First-principles data

* Ge2SiC [P3m1], at p = 8 GPa: r²SCAN lattice constant a 3.594 Å, c lattice constant 11.79 Å, density ρ 4.668 g/cc, average nearest-neighbor distance ⟨dNN⟩ 2.088 Å, shortest Ge–neighbor distance in the first coordination shell 1.928 Å, distance from Ge to its farthest first-shell neighbor 2.357 Å
* Pt2GeSi [P21/m], +3% biaxial strain in the (010) plane: GGA-PBEsol lattice constant a 5.830 Å, length of lattice vector b 3.507 Å, c lattice constant 6.232 Å, density ρ 12.80 g/cc, average nearest-neighbor distance ⟨dNN⟩ 2.463 Å, shortest Si–neighbor distance in the first coordination shell 2.430 Å
* Zn6S5Se [P3m1]: GGA-PBEsol lattice constant a 3.819 Å, c lattice constant 18.75 Å, density ρ 4.426 g/cc, average nearest-neighbor distance ⟨dNN⟩ 2.327 Å, shortest S–neighbor distance in the first coordination shell 2.309 Å, distance from S to its farthest first-shell neighbor 2.333 Å
* TiGeSi [F222], -3% uniaxial strain along [100]: GGA-PBEsol lattice constant a 4.735 Å, length of lattice vector b 8.378 Å, c lattice constant 8.703 Å, density ρ 5.717 g/cc, average nearest-neighbor distance ⟨dNN⟩ 2.569 Å, shortest Si–neighbor distance in the first coordination shell 2.565 Å
* HfZrTiN3 [Imm2], under uniaxial strain of -0.75% in the [100] direction: GGA-PBEsol lattice constant a 3.112 Å, length of lattice vector b 4.446 Å, c lattice constant 9.426 Å, density ρ 9.158 g/cc, average nearest-neighbor distance ⟨dNN⟩ 2.182 Å, shortest N–neighbor distance in the first coordination shell 2.169 Å
* CoFe [Amm2], (100) biaxial strain, ε = -2.4%: GGA-PBEsol lattice constant a 4.029 Å, length of lattice vector b 2.718 Å, c lattice constant 11.56 Å, density ρ 9.032 g/cc, average nearest-neighbor distance ⟨dNN⟩ 2.348 Å, shortest Co–neighbor distance in the first coordination shell 2.342 Å; vs measured: unstrained CoFe (phase not stated): density = 8.3 g/cm³ (Permendur, nominal 50% Co)
* GeSi3O8 [P3]: r²SCAN lattice constant a 5.054 Å, c lattice constant 8.720 Å, density ρ 2.453 g/cc, average nearest-neighbor distance ⟨dNN⟩ 1.618 Å
* W3MoS8 [Imm2], +2% uniaxial strain along [100]: PBE+D3(BJ) lattice constant a 3.216 Å, length of lattice vector b 24.16 Å, c lattice constant 5.437 Å, density ρ 7.107 g/cc, average nearest-neighbor distance ⟨dNN⟩ 2.400 Å, shortest W–neighbor distance in the first coordination shell 2.394 Å
* Tm2MnS3Se [Cmc21]: GGA-PBE lattice constant a 3.796 Å, length of lattice vector b 12.50 Å, c lattice constant 12.72 Å
* Sn2Ge2SeTe3 [Cm], under uniaxial strain of +1.6% in the [001] direction: GGA-PBE lattice constant a 7.643 Å, length of lattice vector b 4.288 Å, c lattice constant 14.74 Å, density ρ 5.932 g/cc, average nearest-neighbor distance ⟨dNN⟩ 2.874 Å, shortest Te–neighbor distance in the first coordination shell 2.856 Å
* WMoSe3Te [P3m1]: rev-vdW-DF2 lattice constant a 3.360 Å, c lattice constant 26.64 Å, density ρ 8.218 g/cc, average nearest-neighbor distance ⟨dNN⟩ 2.578 Å
* InGaAl2O6 [Cm], under uniaxial strain of +1% in the [100] direction: GGA-PBE lattice constant a 11.57 Å, length of lattice vector b 3.146 Å, c lattice constant 6.807 Å, density ρ 4.778 g/cc, average nearest-neighbor distance ⟨dNN⟩ 1.850 Å, shortest O–neighbor distance in the first coordination shell 1.749 Å
* TaNbP2 [Imm2], Imm2 order with 50% unlike pairs: r²SCAN lattice constant a 3.323 Å, length of lattice vector b 3.334 Å, c lattice constant 34.32 Å, density ρ 8.798 g/cc, average nearest-neighbor distance ⟨dNN⟩ 2.532 Å
* LaNi2SnSi [I4mm]: GGA-PBE lattice constant a 4.280 Å, c lattice constant 10.22 Å, density ρ 7.148 g/cc, average nearest-neighbor distance ⟨dNN⟩ 2.538 Å
* Y9Sc2InN12 [C2/m], under uniaxial strain of +1% in the [001] direction: GGA-PBE lattice constant a 5.913 Å, length of lattice vector b 10.24 Å, c lattice constant 11.39 Å, density ρ 5.734 g/cc, average nearest-neighbor distance ⟨dNN⟩ 2.382 Å, shortest In–neighbor distance in the first coordination shell 2.428 Å
* Cu3In2AlO6 [C2/m], under uniaxial strain of -1% in the [100] direction: GGA-PBEsol lattice constant a 11.46 Å, length of lattice vector b 3.147 Å, c lattice constant 9.465 Å, density ρ 6.061 g/cc, average nearest-neighbor distance ⟨dNN⟩ 1.886 Å, shortest O–neighbor distance in the first coordination shell 1.799 Å
* Ge2SSe [P4/mmm]: LDA lattice constant a 3.833 Å, c lattice constant 5.416 Å, density ρ 5.347 g/cc, average nearest-neighbor distance ⟨dNN⟩ 2.708 Å
* GaAlPAs [Pmm2]: GGA-PBEsol lattice constant a 3.933 Å, length of lattice vector b 3.936 Å, c lattice constant 5.558 Å, density ρ 3.910 g/cc, average nearest-neighbor distance ⟨dNN⟩ 2.394 Å, shortest P–neighbor distance in the first coordination shell 2.380 Å
* InGaSe3, 2D sheet: GGA-PBE lattice constant a 3.986 Å, average nearest-neighbor distance ⟨dNN⟩ 2.524 Å, thickness excluding van der Waals radii 6.537 Å, shortest Ga–neighbor distance in the first coordination shell 2.360 Å, distance from Ga to its farthest first-shell neighbor 2.545 Å
* MgScGaO4 [R3m]: GGA-PBEsol lattice constant a 3.299 Å, c lattice constant 25.05 Å, density ρ 4.283 g/cc, average nearest-neighbor distance ⟨dNN⟩ 1.971 Å
* BaSr3Ni4F16 [Cm]: PBE+U lattice constant a 18.47 Å, length of lattice vector b 4.063 Å, c lattice constant 11.47 Å, β (conventional cell) 127.2 °
* hawleyite (cadmium sulfide), under uniaxial strain of +1% in the [111] direction: GGA-PBE lattice constant a 5.924 Å, density ρ 4.616 g/cc, average nearest-neighbor distance ⟨dNN⟩ 2.564 Å, shortest S–neighbor distance in the first coordination shell 2.564 Å, distance from S to its farthest first-shell neighbor 2.569 Å, mean lateral strain ε_lat -0.290 %; vs measured: unstrained CdS (cubic, F-43m): density = 4.82 g/cm³; unstrained CdS (β (cubic), F-43m): a = 5.818 Å
* Co2AgPd [P2/m], magnetic ordering: ferromagnetic: GGA-PBEsol lattice constant a 4.576 Å, length of lattice vector b 2.656 Å, c lattice constant 4.605 Å, density ρ 10.45 g/cc, average nearest-neighbor distance ⟨dNN⟩ 2.646 Å, β (conventional cell) 109.5 °
* Ca3WO6 [R-3], at 4 GPa: GGA-PBEsol lattice constant a 9.248 Å, c lattice constant 10.80 Å, density ρ 4.981 g/cc, average nearest-neighbor distance ⟨dNN⟩ 2.025 Å, shortest O–neighbor distance in the first coordination shell 1.923 Å, distance from O to its farthest first-shell neighbor 1.931 Å